{"compound": "SrAuCd", "space_group": "Pnma", "system": "r²SCAN geometry, b < a < c setting", "method": "r2SCAN + SOC + Boltzmann transport with a constant mean free path", "remark": "not checked against measurements", "transverse orbital magnetoresistance Δρ/ρ (averaged over three axes, with field times mean free path at 100 T nm) [%]": 2.5, "transverse orbital magnetoresistance Δρ/ρ (averaged over three axes, with field times mean free path at 1000 T nm) [%]": 57, "longitudinal orbital magnetoresistance Δρ/ρ (averaged over three axes, with field times mean free path at 100 T nm) [%]": 0.85, "longitudinal orbital magnetoresistance Δρ/ρ (averaged over three axes, with field times mean free path at 1000 T nm) [%]": 17}
{"compound": "LiBaGe2", "space_group": "Pnma", "system": "r2SCAN structure, axes b < a < c", "method": "LAK + Boltzmann transport with a constant mean free path", "remark": "not checked against measurements", "transverse orbital magnetoresistance Δρ/ρ (averaged over three axes, with field times mean free path at 100 T nm) [%]": 0.59, "transverse orbital magnetoresistance Δρ/ρ (averaged over three axes, with field times mean free path at 1000 T nm) [%]": 29, "longitudinal orbital magnetoresistance Δρ/ρ (averaged over three axes, with field times mean free path at 100 T nm) [%]": 0.54, "longitudinal orbital magnetoresistance Δρ/ρ (averaged over three axes, with field times mean free path at 1000 T nm) [%]": 20}
{"compound": "Ca₂Pd₃Ge", "space_group": "R3̄m", "system": "at the r2SCAN equilibrium geometry", "method": "r2SCAN + SOC + Boltzmann transport with a constant mean free path", "remark": "not checked against measurements", "transverse orbital magnetoresistance Δρ/ρ (averaged over three axes, with field times mean free path at 100 T nm) [%]": 2.2, "transverse orbital magnetoresistance Δρ/ρ (averaged over three axes, with field times mean free path at 1000 T nm) [%]": 62, "longitudinal orbital magnetoresistance Δρ/ρ (averaged over three axes, with field times mean free path at 100 T nm) [%]": 1.1, "longitudinal orbital magnetoresistance Δρ/ρ (averaged over three axes, with field times mean free path at 1000 T nm) [%]": 27}
{"compound": "Nb₅GaSn₂", "space_group": "I4/mcm", "system": "at the r2SCAN equilibrium geometry", "method": "LAK + Boltzmann transport with a constant mean free path", "remark": "not checked against measurements", "transverse orbital magnetoresistance Δρ/ρ (averaged over three axes, with field times mean free path at 100 T nm) [%]": 4.8, "transverse orbital magnetoresistance Δρ/ρ (averaged over three axes, with field times mean free path at 1000 T nm) [%]": 73, "longitudinal orbital magnetoresistance Δρ/ρ (averaged over three axes, with field times mean free path at 100 T nm) [%]": 2.2, "longitudinal orbital magnetoresistance Δρ/ρ (averaged over three axes, with field times mean free path at 1000 T nm) [%]": 22}
{"compound": "Pd5Al3", "space_group": "Pbam", "system": "r2SCAN structure, axes c < a < b", "method": "HSE06 + Boltzmann transport with a constant mean free path", "remark": "not checked against measurements", "transverse orbital magnetoresistance Δρ/ρ (averaged over three axes, with field times mean free path at 100 T nm) [%]": 2.4, "transverse orbital magnetoresistance Δρ/ρ (averaged over three axes, with field times mean free path at 1000 T nm) [%]": 51, "longitudinal orbital magnetoresistance Δρ/ρ (averaged over three axes, with field times mean free path at 100 T nm) [%]": 1.6, "longitudinal orbital magnetoresistance Δρ/ρ (averaged over three axes, with field times mean free path at 1000 T nm) [%]": 23}
{"compound": "Hf₃Nb₂Ga₃", "space_group": "P6₃/mcm", "system": "at the r2SCAN equilibrium geometry", "method": "HSE06 + Boltzmann transport with a constant mean free path", "remark": "not checked against measurements", "transverse orbital magnetoresistance Δρ/ρ (averaged over three axes, with field times mean free path at 100 T nm) [%]": 2.8, "transverse orbital magnetoresistance Δρ/ρ (averaged over three axes, with field times mean free path at 1000 T nm) [%]": 55, "longitudinal orbital magnetoresistance Δρ/ρ (averaged over three axes, with field times mean free path at 100 T nm) [%]": 1.3, "longitudinal orbital magnetoresistance Δρ/ρ (averaged over three axes, with field times mean free path at 1000 T nm) [%]": 20}
{"compound": "tetragonal Ni₃P", "system": "at the r2SCAN equilibrium geometry", "method": "r2SCAN + Boltzmann transport with a constant mean free path", "remark": "not checked against measurements", "transverse orbital magnetoresistance Δρ/ρ (averaged over three axes, with field times mean free path at 100 T nm) [%]": 2.3, "transverse orbital magnetoresistance Δρ/ρ (averaged over three axes, with field times mean free path at 1000 T nm) [%]": 60, "longitudinal orbital magnetoresistance Δρ/ρ (averaged over three axes, with field times mean free path at 100 T nm) [%]": 0.96, "longitudinal orbital magnetoresistance Δρ/ρ (averaged over three axes, with field times mean free path at 1000 T nm) [%]": 23}
{"compound": "Zr₄NiP", "space_group": "P4/mcc", "system": "at the r2SCAN equilibrium geometry", "method": "LAK + Boltzmann transport with a constant mean free path", "remark": "not checked against measurements", "transverse orbital magnetoresistance Δρ/ρ (averaged over three axes, with field times mean free path at 100 T nm) [%]": 5.5, "transverse orbital magnetoresistance Δρ/ρ (averaged over three axes, with field times mean free path at 1000 T nm) [%]": 120, "longitudinal orbital magnetoresistance Δρ/ρ (averaged over three axes, with field times mean free path at 100 T nm) [%]": 2.2, "longitudinal orbital magnetoresistance Δρ/ρ (averaged over three axes, with field times mean free path at 1000 T nm) [%]": 29}
{"compound": "Nb5Pd4As4", "space_group": "I4/m", "system": "r2SCAN structure", "method": "HSE06 + Boltzmann transport with a constant mean free path", "remark": "not checked against measurements", "transverse orbital magnetoresistance Δρ/ρ (averaged over three axes, with field times mean free path at 100 T nm) [%]": 2.1, "transverse orbital magnetoresistance Δρ/ρ (averaged over three axes, with field times mean free path at 1000 T nm) [%]": 63, "longitudinal orbital magnetoresistance Δρ/ρ (averaged over three axes, with field times mean free path at 100 T nm) [%]": 0.88, "longitudinal orbital magnetoresistance Δρ/ρ (averaged over three axes, with field times mean free path at 1000 T nm) [%]": 20}
{"compound": "Na₃AgIn₂", "space_group": "Fd3̄m", "system": "at the r2SCAN equilibrium geometry", "method": "HSE06 + Boltzmann transport with a constant mean free path", "remark": "not checked against measurements", "transverse orbital magnetoresistance Δρ/ρ (averaged over three axes, with field times mean free path at 100 T nm) [%]": 4.0, "transverse orbital magnetoresistance Δρ/ρ (averaged over three axes, with field times mean free path at 1000 T nm) [%]": 59, "longitudinal orbital magnetoresistance Δρ/ρ (averaged over three axes, with field times mean free path at 100 T nm) [%]": 2.0, "longitudinal orbital magnetoresistance Δρ/ρ (averaged over three axes, with field times mean free path at 1000 T nm) [%]": 24}
{"compound": "La₂Al₃Ge₄", "space_group": "Cmce", "system": "r2SCAN-optimized geometry with lattice parameters a < c < b", "method": "PBEsol + Boltzmann transport with a constant mean free path", "remark": "not checked against measurements", "transverse orbital magnetoresistance Δρ/ρ (averaged over three axes, with field times mean free path at 100 T nm) [%]": 3.6, "transverse orbital magnetoresistance Δρ/ρ (averaged over three axes, with field times mean free path at 1000 T nm) [%]": 65, "longitudinal orbital magnetoresistance Δρ/ρ (averaged over three axes, with field times mean free path at 100 T nm) [%]": 1.7, "longitudinal orbital magnetoresistance Δρ/ρ (averaged over three axes, with field times mean free path at 1000 T nm) [%]": 23}
{"compound": "Ca₅Au₃", "space_group": "I4/mcm", "system": "at the r2SCAN equilibrium geometry", "method": "r2SCAN + Boltzmann transport with a constant mean free path", "remark": "not checked against measurements", "transverse orbital magnetoresistance Δρ/ρ (averaged over three axes, with field times mean free path at 100 T nm) [%]": 6.4, "transverse orbital magnetoresistance Δρ/ρ (averaged over three axes, with field times mean free path at 1000 T nm) [%]": 110, "longitudinal orbital magnetoresistance Δρ/ρ (averaged over three axes, with field times mean free path at 100 T nm) [%]": 3.4, "longitudinal orbital magnetoresistance Δρ/ρ (averaged over three axes, with field times mean free path at 1000 T nm) [%]": 41}
{"compound": "Nb₄N₅", "space_group": "I4/m", "system": "at the r2SCAN equilibrium geometry", "method": "LAK + Boltzmann transport with a constant mean free path", "remark": "not checked against measurements", "transverse orbital magnetoresistance Δρ/ρ (averaged over three axes, with field times mean free path at 100 T nm) [%]": 0.82, "transverse orbital magnetoresistance Δρ/ρ (averaged over three axes, with field times mean free path at 1000 T nm) [%]": 29, "longitudinal orbital magnetoresistance Δρ/ρ (averaged over three axes, with field times mean free path at 100 T nm) [%]": 0.17, "longitudinal orbital magnetoresistance Δρ/ρ (averaged over three axes, with field times mean free path at 1000 T nm) [%]": 4.8}
{"compound": "Li₇Sn₂", "space_group": "Cmmm", "system": "r2SCAN-relaxed structure, c < a < b", "method": "r2SCAN + SOC + Boltzmann transport with a constant mean free path", "remark": "not checked against measurements", "transverse orbital magnetoresistance Δρ/ρ (averaged over three axes, with field times mean free path at 100 T nm) [%]": 1.7, "transverse orbital magnetoresistance Δρ/ρ (averaged over three axes, with field times mean free path at 1000 T nm) [%]": 55, "longitudinal orbital magnetoresistance Δρ/ρ (averaged over three axes, with field times mean free path at 100 T nm) [%]": 0.52, "longitudinal orbital magnetoresistance Δρ/ρ (averaged over three axes, with field times mean free path at 1000 T nm) [%]": 18}
{"compound": "BaSn₃", "space_group": "P6₃/mmc", "system": "at the r2SCAN equilibrium geometry", "method": "HSE06 + Boltzmann transport with a constant mean free path", "remark": "not checked against measurements", "transverse orbital magnetoresistance Δρ/ρ (averaged over three axes, with field times mean free path at 100 T nm) [%]": 3.1, "transverse orbital magnetoresistance Δρ/ρ (averaged over three axes, with field times mean free path at 1000 T nm) [%]": 59, "longitudinal orbital magnetoresistance Δρ/ρ (averaged over three axes, with field times mean free path at 100 T nm) [%]": 1.5, "longitudinal orbital magnetoresistance Δρ/ρ (averaged over three axes, with field times mean free path at 1000 T nm) [%]": 23}
{"compound": "SrGaGe", "space_group": "P63/mmc", "system": "r2SCAN structure", "method": "PBEsol + Boltzmann transport with a constant mean free path", "remark": "not checked against measurements", "transverse orbital magnetoresistance Δρ/ρ (averaged over three axes, with field times mean free path at 100 T nm) [%]": 1.2, "transverse orbital magnetoresistance Δρ/ρ (averaged over three axes, with field times mean free path at 1000 T nm) [%]": 37, "longitudinal orbital magnetoresistance Δρ/ρ (averaged over three axes, with field times mean free path at 100 T nm) [%]": 0.38, "longitudinal orbital magnetoresistance Δρ/ρ (averaged over three axes, with field times mean free path at 1000 T nm) [%]": 13}
{"compound": "NiRhP", "space_group": "P6̄2m", "system": "at the r2SCAN equilibrium geometry", "method": "r2SCAN + Boltzmann transport with a constant mean free path", "remark": "not checked against measurements", "transverse orbital magnetoresistance Δρ/ρ (averaged over three axes, with field times mean free path at 100 T nm) [%]": 0.96, "transverse orbital magnetoresistance Δρ/ρ (averaged over three axes, with field times mean free path at 1000 T nm) [%]": 41, "longitudinal orbital magnetoresistance Δρ/ρ (averaged over three axes, with field times mean free path at 100 T nm) [%]": 0.19, "longitudinal orbital magnetoresistance Δρ/ρ (averaged over three axes, with field times mean free path at 1000 T nm) [%]": 4.7}
{"compound": "pyrite-type SiP2", "space_group": "Pa-3", "system": "r2SCAN structure", "method": "LAK + Boltzmann transport with a constant mean free path", "remark": "not checked against measurements", "transverse orbital magnetoresistance Δρ/ρ (averaged over three axes, with field times mean free path at 100 T nm) [%]": 3.2, "transverse orbital magnetoresistance Δρ/ρ (averaged over three axes, with field times mean free path at 1000 T nm) [%]": 130, "longitudinal orbital magnetoresistance Δρ/ρ (averaged over three axes, with field times mean free path at 100 T nm) [%]": 0.54, "longitudinal orbital magnetoresistance Δρ/ρ (averaged over three axes, with field times mean free path at 1000 T nm) [%]": 6.3}
{"compound": "C14 HfOs₂", "system": "at the r2SCAN equilibrium geometry", "method": "r2SCAN + SOC + Boltzmann transport with a constant mean free path", "remark": "not checked against measurements", "transverse orbital magnetoresistance Δρ/ρ (averaged over three axes, with field times mean free path at 100 T nm) [%]": 1.7, "transverse orbital magnetoresistance Δρ/ρ (averaged over three axes, with field times mean free path at 1000 T nm) [%]": 48, "longitudinal orbital magnetoresistance Δρ/ρ (averaged over three axes, with field times mean free path at 100 T nm) [%]": 0.64, "longitudinal orbital magnetoresistance Δρ/ρ (averaged over three axes, with field times mean free path at 1000 T nm) [%]": 16}
{"compound": "CaNi₂As₂", "space_group": "I4/mmm", "system": "at the r2SCAN equilibrium geometry", "method": "PBEsol + Boltzmann transport with a constant mean free path", "remark": "not checked against measurements", "transverse orbital magnetoresistance Δρ/ρ (averaged over three axes, with field times mean free path at 100 T nm) [%]": 0.78, "transverse orbital magnetoresistance Δρ/ρ (averaged over three axes, with field times mean free path at 1000 T nm) [%]": 23, "longitudinal orbital magnetoresistance Δρ/ρ (averaged over three axes, with field times mean free path at 100 T nm) [%]": 0.20, "longitudinal orbital magnetoresistance Δρ/ρ (averaged over three axes, with field times mean free path at 1000 T nm) [%]": 6.8}
{"compound": "Na₃Hg₂", "space_group": "P4₂/mnm", "system": "at the r2SCAN equilibrium geometry", "method": "r2SCAN + SOC + Boltzmann transport with a constant mean free path", "remark": "not checked against measurements", "transverse orbital magnetoresistance Δρ/ρ (averaged over three axes, with field times mean free path at 100 T nm) [%]": 4.4, "transverse orbital magnetoresistance Δρ/ρ (averaged over three axes, with field times mean free path at 1000 T nm) [%]": 84, "longitudinal orbital magnetoresistance Δρ/ρ (averaged over three axes, with field times mean free path at 100 T nm) [%]": 2.2, "longitudinal orbital magnetoresistance Δρ/ρ (averaged over three axes, with field times mean free path at 1000 T nm) [%]": 28}
{"compound": "Rh₃P₂", "space_group": "P4̄m2", "system": "at the r2SCAN equilibrium geometry", "method": "r2SCAN + Boltzmann transport with a constant mean free path", "remark": "not checked against measurements; the lattice has imaginary phonons at 295 K in one or more functionals", "transverse orbital magnetoresistance Δρ/ρ (averaged over three axes, with field times mean free path at 100 T nm) [%]": 0.58, "transverse orbital magnetoresistance Δρ/ρ (averaged over three axes, with field times mean free path at 1000 T nm) [%]": 24, "longitudinal orbital magnetoresistance Δρ/ρ (averaged over three axes, with field times mean free path at 100 T nm) [%]": 0.27, "longitudinal orbital magnetoresistance Δρ/ρ (averaged over three axes, with field times mean free path at 1000 T nm) [%]": 10}
{"compound": "YPtAl", "space_group": "Pnma", "system": "r²SCAN geometry, b < a < c setting", "method": "PBEsol + Boltzmann transport with a constant mean free path", "remark": "not checked against measurements", "transverse orbital magnetoresistance Δρ/ρ (averaged over three axes, with field times mean free path at 100 T nm) [%]": 2.2, "transverse orbital magnetoresistance Δρ/ρ (averaged over three axes, with field times mean free path at 1000 T nm) [%]": 47, "longitudinal orbital magnetoresistance Δρ/ρ (averaged over three axes, with field times mean free path at 100 T nm) [%]": 0.91, "longitudinal orbital magnetoresistance Δρ/ρ (averaged over three axes, with field times mean free path at 1000 T nm) [%]": 15}
{"compound": "Bi₇Cu₄S₁₂", "space_group": "C2/m", "system": "crystal structure from r²SCAN, cell edges b, c, a in order of increasing length", "method": "r2SCAN + Boltzmann transport with a constant mean free path", "remark": "not checked against measurements", "transverse orbital magnetoresistance Δρ/ρ (averaged over three axes, with field times mean free path at 100 T nm) [%]": 1.5, "transverse orbital magnetoresistance Δρ/ρ (averaged over three axes, with field times mean free path at 1000 T nm) [%]": 50, "longitudinal orbital magnetoresistance Δρ/ρ (averaged over three axes, with field times mean free path at 100 T nm) [%]": 0.72, "longitudinal orbital magnetoresistance Δρ/ρ (averaged over three axes, with field times mean free path at 1000 T nm) [%]": 16}
{"compound": "TaNi₂", "space_group": "I4/mmm", "system": "at the r2SCAN equilibrium geometry", "method": "r2SCAN + SOC + Boltzmann transport with a constant mean free path", "remark": "not checked against measurements; the lattice has imaginary phonons at 295 K in one or more functionals", "transverse orbital magnetoresistance Δρ/ρ (averaged over three axes, with field times mean free path at 100 T nm) [%]": 0.27, "transverse orbital magnetoresistance Δρ/ρ (averaged over three axes, with field times mean free path at 1000 T nm) [%]": 17, "longitudinal orbital magnetoresistance Δρ/ρ (averaged over three axes, with field times mean free path at 100 T nm) [%]": 0.14, "longitudinal orbital magnetoresistance Δρ/ρ (averaged over three axes, with field times mean free path at 1000 T nm) [%]": 8.3}
{"compound": "LiYGa₄", "space_group": "P6̄m2", "system": "at the r2SCAN equilibrium geometry", "method": "HSE06 + Boltzmann transport with a constant mean free path", "remark": "not checked against measurements", "transverse orbital magnetoresistance Δρ/ρ (averaged over three axes, with field times mean free path at 100 T nm) [%]": 2.6, "transverse orbital magnetoresistance Δρ/ρ (averaged over three axes, with field times mean free path at 1000 T nm) [%]": 150, "longitudinal orbital magnetoresistance Δρ/ρ (averaged over three axes, with field times mean free path at 100 T nm) [%]": 0.26, "longitudinal orbital magnetoresistance Δρ/ρ (averaged over three axes, with field times mean free path at 1000 T nm) [%]": 5.5}
{"compound": "NaAlSi", "space_group": "P4/nmm", "system": "at the r2SCAN equilibrium geometry", "method": "r2SCAN + Boltzmann transport with a constant mean free path", "remark": "not checked against measurements", "transverse orbital magnetoresistance Δρ/ρ (averaged over three axes, with field times mean free path at 100 T nm) [%]": 6.6, "transverse orbital magnetoresistance Δρ/ρ (averaged over three axes, with field times mean free path at 1000 T nm) [%]": 160, "longitudinal orbital magnetoresistance Δρ/ρ (averaged over three axes, with field times mean free path at 100 T nm) [%]": 1.8, "longitudinal orbital magnetoresistance Δρ/ρ (averaged over three axes, with field times mean free path at 1000 T nm) [%]": 15}
{"compound": "LiIrIn₂", "space_group": "Fm3̄m", "system": "at the r2SCAN equilibrium geometry", "method": "LAK + Boltzmann transport with a constant mean free path", "remark": "not checked against measurements", "transverse orbital magnetoresistance Δρ/ρ (averaged over three axes, with field times mean free path at 100 T nm) [%]": 0.36, "transverse orbital magnetoresistance Δρ/ρ (averaged over three axes, with field times mean free path at 1000 T nm) [%]": 15, "longitudinal orbital magnetoresistance Δρ/ρ (averaged over three axes, with field times mean free path at 100 T nm) [%]": 0.30, "longitudinal orbital magnetoresistance Δρ/ρ (averaged over three axes, with field times mean free path at 1000 T nm) [%]": 11}
{"compound": "C15 Al₂Ca", "system": "at the r2SCAN equilibrium geometry", "method": "HSE06 + Boltzmann transport with a constant mean free path", "remark": "not checked against measurements", "transverse orbital magnetoresistance Δρ/ρ (averaged over three axes, with field times mean free path at 100 T nm) [%]": 1.6, "transverse orbital magnetoresistance Δρ/ρ (averaged over three axes, with field times mean free path at 1000 T nm) [%]": 46, "longitudinal orbital magnetoresistance Δρ/ρ (averaged over three axes, with field times mean free path at 100 T nm) [%]": 0.74, "longitudinal orbital magnetoresistance Δρ/ρ (averaged over three axes, with field times mean free path at 1000 T nm) [%]": 14}
{"compound": "C15 LuNi₂", "system": "at the r2SCAN equilibrium geometry", "method": "r2SCAN + Boltzmann transport with a constant mean free path", "remark": "not checked against measurements", "transverse orbital magnetoresistance Δρ/ρ (averaged over three axes, with field times mean free path at 100 T nm) [%]": 1.8, "transverse orbital magnetoresistance Δρ/ρ (averaged over three axes, with field times mean free path at 1000 T nm) [%]": 60, "longitudinal orbital magnetoresistance Δρ/ρ (averaged over three axes, with field times mean free path at 100 T nm) [%]": 1.0, "longitudinal orbital magnetoresistance Δρ/ρ (averaged over three axes, with field times mean free path at 1000 T nm) [%]": 22}
{"compound": "AuTe₂I", "space_group": "Pmma", "system": "crystal structure from r²SCAN, cell edges b, c, a in order of increasing length", "method": "HSE06 + Boltzmann transport with a constant mean free path", "remark": "not checked against measurements; without dispersion, so weakly bound layers or chains may lie too far apart; its Fermi surface is small, so slight doping could change this greatly", "transverse orbital magnetoresistance Δρ/ρ (averaged over three axes, with field times mean free path at 100 T nm) [%]": 4.3, "transverse orbital magnetoresistance Δρ/ρ (averaged over three axes, with field times mean free path at 1000 T nm) [%]": 250, "longitudinal orbital magnetoresistance Δρ/ρ (averaged over three axes, with field times mean free path at 100 T nm) [%]": 0.21, "longitudinal orbital magnetoresistance Δρ/ρ (averaged over three axes, with field times mean free path at 1000 T nm) [%]": 1.2}
{"compound": "La₃Sn₇", "space_group": "Cmmm", "system": "r2SCAN-optimized geometry with lattice parameters a < c < b", "method": "PBEsol + Boltzmann transport with a constant mean free path", "remark": "not checked against measurements", "transverse orbital magnetoresistance Δρ/ρ (averaged over three axes, with field times mean free path at 100 T nm) [%]": 7.6, "transverse orbital magnetoresistance Δρ/ρ (averaged over three axes, with field times mean free path at 1000 T nm) [%]": 130, "longitudinal orbital magnetoresistance Δρ/ρ (averaged over three axes, with field times mean free path at 100 T nm) [%]": 3.7, "longitudinal orbital magnetoresistance Δρ/ρ (averaged over three axes, with field times mean free path at 1000 T nm) [%]": 41}